Calculated properties

Calculations on tetragonal Cs2NiCl5(100) surface in I4mm, no. 107 (18.0 Å film) with hybrid DFT (HSE06) yield an ionization energy of 7.43 eV.

With DFT (r2SCAN), we obtain for tetragonal TaCuZn2(110) surface in P4mm, no. 99 (4.0 Å film) a work function of 4.08 eV.

Calculations on orthorhombic Sc3Mn2PdGe3(010) surface in Amm2, no. 38 (11.3 Å film) with DFT-PBEsol (remark: not the ground state) yield a net moment of 0.67 μB/atom.

Calculations on a neutral Ni-site vacancy (site 1 of 2) in hexagonal TaNi6Ga in P-6m2, no. 187 (24-atom cell, from the pure elements) with optB88-vdW (remark: doubtful: it includes the strain energy of another functional's geometry) yield a defect formation energy of 1.40 eV.

Calculations on monoclinic Zr2NiSi2(010) surface in C2/m, no. 12 (7.7 Å film) with DFT (LDA) yield a density of states within about 0.2 eV of the Fermi level of 0.767 states/eV per atom.

With SevenNet-l3i5 (machine-learned potential), we obtain for a neutral O interstitial in orthorhombic Ba3Ti2SnO9 in Cmm2, no. 35 (30-atom cell, from the pure elements) a defect formation energy of 1.44 eV.

With hybrid DFT (HSE06), we obtain for β-Zn2V2O7 in C2/m, no. 12 a median energy of the optical transitions of 7.115 eV.

Calculations on a Ta-for-Zr substitution in rhombohedral Mg2ZrNi9 in R-3m, no. 166 (1 in 4) with DFT-PBEsol yield a lattice constant a of 4.694 Å, a lattice constant c of 23.37 Å, a mean distance from the doped site to its 20 nearest neighbours of 2.958 Å and a change in volume per atom of -0.609 %.

Calculations on neutral Al on the Yb site (20-fold site) in monoclinic YbCuAl2 in C2/m, no. 12 (36-atom cell) with DFT-PBEsol (remark: doubtful: the average over energy may be far from the value at the Fermi level itself, and can even change the other way) yield a density of states within about 0.4 eV of the Fermi level of 2.270 states/eV per atom.

Calculations on hexagonal YPt2Sn(10-10) surface in P63/mmc, no. 194 (11.7 Å film) with SOGGA yield a density of states within about 0.2 eV of the Fermi level of 0.498 states/eV per atom.

With MACE-MPA-0 (machine-learned potential), we obtain for a neutral Ag vacancy (site 1 of 3) in MgAg3 in C2/m (32-atom cell, Ag-rich) a defect formation energy of 0.81 eV.

With DFT (r2SCAN), we obtain for an In-for-Ga substitution (site 2 of 2) in monoclinic CaGa4O7 in C2/c, no. 15 (1 in 8) a lattice constant a of 13.15 Å, a lattice constant b of 9.240 Å, a lattice constant c of 5.675 Å, a mean distance from the doped site to its 4 nearest neighbours of 2.038 Å and a change in volume per atom of 2.832 %.